Simulation summary

formula; system; method; remark; result
Si(110) with adsorbed H covering the rest of the surface; "band of the Ge-H stretch of GeH3 bonded to Si (mixed with the Si-H stretch of SiH bonded to three Si; one mode per cell) at the reacting site before the step GeH3* → GeH* + H2(g) (at two bonded surface atoms (Si-GeH3 and Si-H)), slab model with a cell area of 1.3 nm²"; DFT (PBEsol); not checked against measurements; per-cell infrared absorption intensity for light polarized normal to the surface 2.0 km/mol
hydroxylated α-cristobalite SiO2(101) (single silanols, 4.9 OH/nm²); "band of the bend of NH bonded to Hf and N (mixed with the twist of NH2 bonded to Hf and N; the higher in wavenumber of 2 such; one mode per cell) at the reacting site after the step O-HfCl3* + N2H4 → O-HfCl2(NHNH2)* + HCl (earlier: HfCl4 binds at O-H and loses Cl as HCl), slab model with a cell area of 1.6 nm²"; DFT (PBEsol); "not checked against measurements; the product may have lower forms; rough, from few k-points"; total in-plane IR intensity per cell (both components added) 3.3 km/mol